Simulation summary

DFT (r2SCAN) run on TiN, using the HfN cell parameters (remark: without LO-TO splitting) finished: highest zone-center phonon = 317 cm-1
MACE-MPA-0 (machine-learned potential) run on SiNbCN (P4/mmm) (remark: without LO-TO splitting) finished: highest zone-center phonon = 391 cm-1